First-principles data

| Formula | System | Method | Remark | Result |
|---|---|---|---|---|
| surface-hydroxylated m-HfO2(-111) (2.3 OH_t and 2.3 OH_br per nm²) | Al atom (bonded to H and 2 C, and to 2 O of the surface) of intact adsorbed AlHMe2, coverage 0.76 × 10¹⁴ cm⁻² | r2SCAN on r2SCAN+rVV10 geometries | a bond of the surface opens | Bader effective charge of aluminum in the ground state 2.38 e; final-state partial charge on Al from Bader analysis, including the charge of the core hole 2.52 e; adsorbate Bader electron gain in the core-hole state (overstates charge transfer) 0.32 |
| AlN(0001), with three F for every four top Al atoms | surface Al atom (bonded to F and 3 N; 1.8 Å below the adsorbate-free surface's top heavy atom; Al-F 1.66 Å, Al-N 1.88 to 1.91 Å) beside intact adsorbed Hf(NMe2)4, coverage 1.00 per nm² | r2SCAN on r2SCAN+rVV10 geometries | the slab has an unscreened polarization field; partly dissociated, with a bond stretched by over 18%; a bond of the surface opens | Bader effective charge of aluminum in the ground state 2.43 e; final-state partial charge on Al from Bader analysis, including the charge of the core hole 2.79 e |